According to TASK, a regular Si-Si bond with added 2 H near the interface of SiO2 on relaxed Si0.5Ge0.5(001) (depth in Si0.5Ge0.5 = 0.7 Å, relative to interface 2) (remark: one site in one model; one charge is only metastable; the passivant doesn't stay bonded at the defect; the same calculation in HSE06 missed its lab check) has a transition level above valence band of Si0.5Ge0.5 (+2/+1) of -0.65 eV and a transition level above valence band of Si0.5Ge0.5 (+2/0) of -1.90 eV.